At the GGA-PBEsol level, a (010) film of WMoSi4 (about 8 Å thick ({001} on the underlying tetragonal axes)) shows a workfunction of 4.5 eV.
At the GGA-PBEsol level, ordered NbAs0.5P0.5(010) in Imm2 (5.1 Å film) shows a workfunction of 4.5 eV.
At the GGA-PBE level, the (110) surface of TiCrH in Amm2 (8.7 Å film) (remark: doubtful) shows a workfunction of 3.5 eV.
According to LDA, TiMoC(11-20) in P3m1 (7.5 Å film) has a workfunction of 3.8 eV.